## LaScIn₆ [P4/mmm]
r²SCAN results
maximum ρλ over the transport axes: 13.9 ×10⁻¹⁶ Ω m²

## NpPd₂Si₂ [I4/mmm]
r²SCAN results
maximum ρλ over the transport axes: 16.7 ×10⁻¹⁶ Ω m²

## Ca₂Pd₃Ga₄Sn [P4̄m2]
r²SCAN results
maximum ρλ over the transport axes: 39.5 ×10⁻¹⁶ Ω m²

## La2RuGa [P21/m]
r²SCAN results
maximum ρλ over the transport axes: 21.7 ×10⁻¹⁶ Ω m²

## Pd₄CuTe [Cmcm]
r²SCAN results
maximum ρλ over the transport axes: 19.7 ×10⁻¹⁶ Ω m²

## Zn₃Al₂ [R3̄m]
r²SCAN results
maximum ρλ over the transport axes: 7.75 ×10⁻¹⁶ Ω m²

## CaAg₂BiSb [P4/nmm]
r2SCAN+rVV10 results
maximum ρλ over the transport axes: 292 ×10⁻¹⁶ Ω m²

## Sc₂CuAl₈ [P4/mmm]
r²SCAN results
maximum ρλ over the transport axes: 23.4 ×10⁻¹⁶ Ω m²

## Co₃Ga₄ [C2/m]
r²SCAN results
maximum ρλ over the transport axes: 44.2 ×10⁻¹⁶ Ω m²
spin polarization of the current: 93 %

## Ca3Mg2In3 [Immm]
r²SCAN results
maximum ρλ over the transport axes: 30.6 ×10⁻¹⁶ Ω m²

## Ni5PdGa2 [Pbam]
r²SCAN results
maximum ρλ over the transport axes: 15.0 ×10⁻¹⁶ Ω m²
spin polarization of the current: 14 %

## Ca3Ag2Au [P4/mmm]
r²SCAN results
maximum ρλ over the transport axes: 10.3 ×10⁻¹⁶ Ω m²

## Ac2Ni2Se [R-3m]
r2SCAN+rVV10 results
maximum ρλ over the transport axes: 24.8 ×10⁻¹⁶ Ω m²
spin polarization of the current: -1 %

## Ba₃LaY₂Te₆ [C2/m]
r2SCAN+rVV10 results
maximum ρλ over the transport axes: 28.3 ×10⁻¹⁶ Ω m²

## YbRhIn [Pnma]
r²SCAN results
maximum ρλ over the transport axes: 19.6 ×10⁻¹⁶ Ω m²

## Nb₂NiPd [P4/mmm]
r²SCAN results
maximum ρλ over the transport axes: 7.71 ×10⁻¹⁶ Ω m²